Calculated properties

| formula | system | functional | remark | result |
|---|---|---|---|---|
| the reaction Al(N(CH3)2)2* + RuCl2(CO)3* → Al(N(CH3)2)2Cl* + RuCl(CO)3* on Al/Ru-terminated RuAl(110) | - | r²SCAN+rVV10//rev-vdW-DF2 | this method puts whole depositions too far uphill; the slab's lower magnetic state isn't used | reaction energy (each species adsorbed separately) -1.32 eV |
| amorphous SiO2 of ordinary density, built by bond switching | reaction Si-O + HCl → Si-Cl + H-O of one molecule with one Si-O bond, at one 1.62 Å bond picked as typical, with the attacked Si bonded to 4 O, and the leaving O to 2 Si at an angle of 156° to the bond | PBE0-D3(BJ) on r²SCAN+rVV10 geometries | the same calculation in r2SCAN+rVV10 missed its lab check on reaction energies; the glass is a bond-switching model; the attacked bond doesn't fully break | reaction energy (from the free gas and the empty glass, negative if favourable) 1.21 eV |
| the reaction NH3* + F* → NH2* + HF* on Ir(100) | - | optB88-vdW//rev-vdW-DF2 | not checked against measurements | reaction energy (each species adsorbed separately) 0.16 eV |
| the reaction cyclo[C(CH2)CHCHCHCH]* → cyclo[C(CH)CHCHCHCH]* + H* on Hf/N-terminated HfN(100) | - | optB88-vdW//rev-vdW-DF2 | not checked against measurements | reaction energy (each species adsorbed separately) 0.77 eV |